DFT results

| Compound | Space group | Case | Method | Remark | Result |
|---|---|---|---|---|---|
| V_O near the a-SiO₂/a-InGaZnO₄ interface | - | a-SiO₂ side, 4.1 Å from interface 1, site with 2 Si nearest neighbors | hybrid DFT (HSE06) | one site in one model; one charge is only metastable; not converged with the cell's size; this method missed its lab check | transition level above valence band of amorphous InGaZnO4 (+2/+1) 3.34 eV; transition level below conduction band of amorphous InGaZnO4 (+2/+1) -0.71 eV; transition level above valence band of amorphous SiO2 (+2/+1) 3.99 eV; transition level below conduction band of amorphous SiO2 (+2/+1) 3.48 eV; transition level above valence band of amorphous InGaZnO4 (+2/0) 3.02 eV; transition level below conduction band of amorphous InGaZnO4 (+2/0) -0.39 eV |
| gas-phase dissociative ionization e⁻ + SiH3(SiMe3) → SiH3 + SiMe3⁺ + 2 e⁻ | - | - | B2GP-PLYP-D3(BJ)//ωB97X-D3(BJ) | not checked against measurements | thermochemical threshold energy at 0 K 9.47 eV |
| parallel-stacked bilayer MoS₂ along the AbA BcB → AbA CaC sliding path | - | in-plane lattice strained +1% along both axes, site letters run upward, cations lowercase and anions uppercase | rev-vdW-DF2 | not checked against measurements; sensitive to the choice of valence shells | interlayer binding energy 22.36 meV/Å²; sliding barrier 16.88 meV per unit cell; sliding barrier per area 1.910 meV/Å²; peak interlayer shear stress 525 MPa |
| reaction SiH3N(C(CH3)(NCH3))(CH3)* → Me-amd* + SiH3* on Sc/Si-terminated ScSi(010) (axes c < a < b) | - | Me-amd: N,N'-dimethylacetamidinate | rev-vdW-DF2 | not checked against measurements; the program warned about an electronic state | reaction energy (each species adsorbed separately) -0.88 eV |
| the reaction CH2NH* → CH2* + NH* on Si/Ti-terminated C54-TiSi2(131) (axes a < b < c) | - | - | harmonic transition-state theory on r2SCAN+rVV10//rev-vdW-DF2 | the same calculation in rev-vdW-DF2 missed its lab check on barriers | log10 of the forward rate constant in s⁻¹ (200 °C) 2.1; log10 of the forward rate constant in s⁻¹ (300 °C) 4.2; log10 of the forward rate constant in s⁻¹ (400 °C) 5.7; log10 of the backward rate constant in s⁻¹ (300 °C, per site at unit coverages) -7.6; log10 of the reaction probability per collision from the gas (300 °C) 0.0 |
| reaction O2* → 2 O* on Ir(111) precovered with 1.2 (MeCp) per nm² | - | supercell area of 1.61 nm² | rev-vdW-DF2 | - | O-O distance in the transition state (breaking bond) 1.68 Å; magnitude of the transition state's imaginary frequency (rigid slab) 376 cm-1; net Bader charge on the adsorbate in the transition state -0.94 e; zero-point correction to the forward barrier -0.03 eV |
| amorphous In-Zn mixed oxide with a molar In-to-Zn ratio of 5:1 | - | interstitial H (charge 0; as H on metal; nearest metals Zn at 1.9 Å, Zn at 2.8 Å, Zn at 3.0 Å, In at 3.0 Å and In at 3.1 Å) | LAK on r2SCAN geometries | not checked against measurements; a learned potential made the glass; this form is never the stable one in HSE06 | standard deviation of the whole ESR pattern from In, Ga and H hyperfine splittings 21.4 mT; standard deviation of the whole ESR pattern from In, Ga and H hyperfine splittings (without the nucleus that adds most) 7.8 mT; participation ratio of the spin (as a share of a cell of about 170 atoms) 0.023 |
| a-In–Ga–Zn–O with cation ratio In:Ga:Zn = 1:4:1 | - | O atom (bonded to 1 In and 2 Ga; 2.89 Å from the defect) at interstitial H (charge -1; as H on metal; nearest metals Ga at 1.6 Å, Ga at 2.2 Å, Ga at 3.2 Å, Ga at 3.3 Å and In at 3.4 Å) | LAK on r2SCAN geometries | such values missed their lab check; a learned potential made the glass; usually not the lowest form at this charge; includes a lasting rearrangement of the glass | quadrupole coupling C_Q of ¹⁷O 4.63 MHz |
| aqueous conversion of [Ce(HO2)(OH)(H2O)5]⁺ (distorted dodecahedral, doublet, ligand bound by 1 O and 1 OH, protonated at coordinated O) to [Ce(HO2)(OH)(H2O)4]⁺ (pentagonal bipyramidal, doublet, ligand bound by 1 O and 1 OH, protonated at coordinated O) | - | balanced by liquid water; ligand, in any protonation state: peroxide | PBE0-D3(BJ)/SMD//B3LYP-D4 with no outer waters | not checked against measurements | standard Gibbs energy change at 25 °C -13.4 kJ/mol |
| single carbon atom on an unsupported h-BN monolayer missing one boron atom | - | at the top of the permeation barrier | r2SCAN+rVV10 | - | net spin moment 1 μB |
| gas-phase EI fragmentation CH₂Br + e⁻ → [CH₂]⁺ + Br + 2e⁻ | - | - | B2GP-PLYP-D3(BJ)//ωB97X-D3(BJ) | not checked against measurements | thermochemical threshold energy at 0 K 13.58 eV |
| single gas-phase pair of neutral Be and Ir atoms | - | lowest-energy electronic solution found, head-on encounter, energy as ECM | scalar-relativistic r2SCAN | not checked against measurements | distance of closest approach (at 300 eV) 0.583 Å; distance of closest approach (at 1000 eV) 0.3912 Å; distance of closest approach (at 3000 eV) 0.2506 Å |
| gas-phase ion-pair formation e⁻ + CH2tBu → Me2C=CH2⁺ + CH3⁻ + e⁻ | - | parent molecule: neopentyl radical | CCSD(T)//ωB97X-D3(BJ) | not checked against measurements | thermochemical threshold energy at 0 K 9.97 eV |
| an isolated pair of neutral Ca and Br atoms | - | lowest electronic state found, head-on collision, by centre-of-mass energy | scalar-relativistic PBE0 | not checked against measurements | distance of closest approach (at 1000 eV) 0.540 Å; distance of closest approach (at 3000 eV) 0.3711 Å |
| [Ce(C₅H₇O₂)(OH)(H₂O)₅]⁺ cation in water | - | dodecahedral, doublet, ligand bound by 2 carbonyl O; ligand, in any protonation state: acetylacetonate | ωB97M-V/SMD//B3LYP-D4 with no outer waters | - | HOMO energy -8.289 eV; LUMO energy (may be a diffuse state) 0.339 eV; continuum solvation energy -329.0 kJ/mol; dipole moment (about the center of mass) 6.35 D |
| amorphous In-Ga mixed oxide with a molar In-to-Ga ratio of 1:2 | - | Ga atom (bonded to 4 O; 3.73 Å from the defect) at interstitial H (charge +1; as a hydroxyl; nearest metals Ga at 2.5 Å, Ga at 2.6 Å, In at 2.7 Å, Ga at 2.7 Å and In at 2.9 Å) | HSE06 on r2SCAN geometries | such values missed their lab check; a learned potential made the glass; includes a lasting rearrangement of the glass | quadrupole coupling C_Q of ⁷¹Ga 20.2 MHz |
| YSi | Cmcm | 0.2 at.% excess Si | r2SCAN + transition-state theory with r2SCAN vibrations | this method missed its lab check on diffusion in compounds; a lower path may exist | Arrhenius activation energy at 300 °C of the net-transport (not tracer) diffusivity of whole formula units (along a) 2.92 eV; log10 of the net-transport (not tracer) diffusivity of whole formula units in cm²/s at 100 °C (along a) -42.1; log10 of the net-transport (not tracer) diffusivity of whole formula units in cm²/s at 300 °C (along a) -28.4; log10 of the net-transport (not tracer) diffusivity of whole formula units in cm²/s at 400 °C (along a) -24.6; prefactor of the net-transport (not tracer) diffusivity of whole formula units (along a) 0.002 cm²/s; activation volume of the net-transport (not tracer) diffusivity of whole formula units (along a) 0.84 atomic volumes |
| amorphous InGaZnO4 (cooled at 270 K/ps) | - | O atom (bonded to 2 In, 1 Ga and 1 Zn; 3.55 Å from the defect) at interstitial H (charge +1; as a hydroxyl; nearest metals Zn at 2.5 Å, In at 2.8 Å, In at 2.8 Å, Ga at 3.0 Å and In at 3.1 Å) | DFT (r2SCAN) | such values missed their lab check; a learned potential made the glass | quadrupole coupling C_Q of ¹⁷O 3.33 MHz; field-gradient asymmetry η 0.39 |
| bare Ru(0001) slab | - | reaction RuO4 → RuO3* + O* at a full inhibitor layer of pyridine (bound by pyridine → pyridine*; 2.5 per nm²), less one molecule per cell,, supercell area 1.57 nm², p_gas = 10 Pa | transition-state theory on rev-vdW-DF2//r2SCAN+rVV10 | not checked against measurements; from a constrained structure, not a true saddle; its electronic state is in doubt; with estimated vibrations | log10 of the net rate per site in s⁻¹, ignoring competing reactions (150 °C) 4.3; log10 of the net rate per site in s⁻¹, ignoring competing reactions (250 °C) 4.3; log10 of the net rate per site in s⁻¹, ignoring competing reactions (350 °C) 4.2 |
| aqueous cleavage of the B-O bond of B(OH)2-OSi(OH)3 (a cluster model of borosilicate glass) by HF with acetic acid | - | 1 M pre-complexed etchant, +3 explicit H2O, associative route | r2SCAN-D4/SMD//B3LYP-D4 | this method missed its lab check; in ωB97M-V/SMD it lies below a neighboring minimum, so is no barrier from that side | Gibbs energy of the second transition state relative to the separated reactants (H transfer, 25 °C) 12.0 kJ/mol |
| aqueous conversion of [Sr(C5H7O2)(H2O)6]⁺ (dodecahedral, singlet, ligand bound by 2 carbonyl O) to [Sr(C5H7O2)(H2O)7]⁺ (tricapped trigonal prismatic, singlet, ligand bound by 2 carbonyl O) | - | balanced by liquid water; ligand, in any protonation state: acetylacetonate | ωB97M-V/SMD//B3LYP-D4 with no outer waters | not checked against measurements | standard Gibbs energy change at 25 °C 10.2 kJ/mol |
| a-In–Ga–Zn–O with cation ratio In:Ga:Zn = 2:1:2 | - | Ga atom (bonded to 5 O at 1.90 to 1.99 Å), melt-quench model no. 4, without defects | LAK on r2SCAN geometries | such values missed their lab check; a learned potential made the glass; the sign means little, as η is near 1 | quadrupole coupling C_Q of ⁷¹Ga 7.9 MHz |
| a-Al₂O₃ (7.2 OH/nm²) | - | reaction O-H* + AlMe3 → O-AlMe2* + CH4 (AlMe3 = trimethylaluminium) at a full inhibitor layer of aniline (bound by aniline + OH* → C6H6N* + H2O; 4.5 per nm²), less one molecule per cell,, supercell area 1.11 nm², p_gas = 10 Pa | transition-state theory on rev-vdW-DF2//r2SCAN+rVV10 | not checked against measurements; one patch of a glass that a learned potential made; the slab has a lower form; with estimated vibrations | log10 of the rate constant of the reaction from the adsorbed state in s⁻¹ (250 °C) 0.7 |
| wurtzite AlN with B on 16.7% of the cation sites | - | (0001) film at +3% biaxial strain, one quasi-random Al40B8N48 cell, uniform polarization reversal through the layered hexagonal structure | DFT (LDA) | - | spontaneous polarization (half the charge switched along c) 130.4 μC/cm² |
| zinc-blende AlAs | F-43m | Ba on Al's site, with the pure elements as reservoirs | hybrid DFT (HSE06) | not checked against measurements | formation energy with Fermi level in mid gap 2.02 eV; most stable charge with Fermi level in mid gap 0.00 e; formation energy with Fermi level at valence band top (charge 0) 2.02 eV; formation energy with Fermi level at valence band top (charge -1) 3.18 eV |
| the aqueous oxidation of the Ge-Sn bond of GeH3-SnH3 (a cluster model of GeSn) by H2O2 | - | 3 further explicit waters, etchant at 1 mol/L, one-step oxidation | ωB97M-V/SMD//B3LYP-D4 | this method missed its lab check | electronic energy of the reactant complex relative to the separated reactants -20.5 kJ/mol; electronic energy of the transition state relative to the separated reactants (Ge-O forms, Sn-O forms, Ge-Sn breaks and O-O breaks) 108.6 kJ/mol; electronic energy of the product complex relative to the separated reactants -365.4 kJ/mol |
| interstitial O near the a-HfO₂/a-In₃GaZn₂O₈ interface | - | 5.9 Å from interface 1 in a-HfO₂, coordinated by 2 Hf and 1 O in the +2 charge state and by 3 Hf in the -2 charge state | HISS | one site in one model; one charge is only metastable; the same calculation in HSE06 missed its lab check | transition level above valence band of amorphous In3GaZn2O8 (+1/0) -1.27 eV |
| (110) 180° domain wall in orthorhombic Pca21 Hf₀.₇₅Zr₀.₂₅O₂ | - | a twin that exchanges a and b, by the operation (b,a,-c), cations ordered with one Zr in each 12-atom cell | r2SCAN+rVV10 | not checked against measurements | wall energy 545.8 mJ/m²; barrier for the whole wall to move one step (with oxygen staying in its cation tetrahedron) 86.3 mJ/m²; field that removes the barrier for the whole wall to move at 0 K (with oxygen staying in its cation tetrahedron) 7.6 MV/cm; change in polarization across the wall (with oxygen staying in its cation tetrahedron) 108.0 μC/cm²; expansion across the wall 5 pm |
| native copper oxide modeled as Cu₂O(100) with 5.6 bridging OH nm⁻² | - | reaction Ru(EtCp)2 → C14H17Ru* + H* (by C-H scission; Ru(EtCp)2 = bis(ethylcyclopentadienyl)ruthenium) at a full inhibitor layer of aniline (bound by aniline + OH* → C6H6N* + H2O; 4.2 per nm²), supercell area 1.43 nm², p_gas = 10 Pa | transition-state theory on optB88-vdW//r2SCAN+rVV10 | not checked against measurements; a surface atom is drawn up, over an unknown barrier; from a constrained structure, not a true saddle; the final products' energy is unknown; with estimated vibrations | log10 of the net rate per site in s⁻¹, ignoring competing reactions (150 °C) -32.2; log10 of the net rate per site in s⁻¹, ignoring competing reactions (250 °C) -26.1; log10 of the net rate per site in s⁻¹, ignoring competing reactions (350 °C) -21.9 |
| Si-O hydrolysis aided by H2NCH2CH2NH2 (aqueous, SiO₂ modeled as the cluster Si(OH)₃-OSi(OH)₃) | - | 3 additional explicit water molecules, 1 M etchant, associative mechanism | ωB97M-V/SMD//B3LYP-D4 | this method missed its lab check | Gibbs energy barrier at 25 °C (largest rise from the reactants or any minimum reached first) 40.2 kJ/mol; log10 of the Eyring rate per bond in s⁻¹ (25 °C, 1 mol/L of etchant) 5.7; log10 of the second-order Eyring rate constant per bond in L mol⁻¹ s⁻¹ (25 °C, dilute limit) 5.7 |
| H interstitial in an amorphous In-Zn mixed oxide (In:Zn = 2:1 by moles of metal) | - | mean across sites | HISS | a learned potential made the glass; leaves out levels buried in the valence band, so may be too shallow; some of its traps are shallow in r2SCAN, and may ionise in a larger cell | filled Kohn-Sham level of H relative to the conduction band minimum (charge -1) -2.36 eV |
| gas-phase ion-pair dissociation e⁻ + NO₃ → NO₂⁺ + O⁻ + e⁻ | - | parent molecule: the neutral radical of the nitrato ligand | PBE0-D3(BJ)//ωB97X-D3(BJ) | not checked against measurements | thermochemical threshold energy at 0 K 10.54 eV |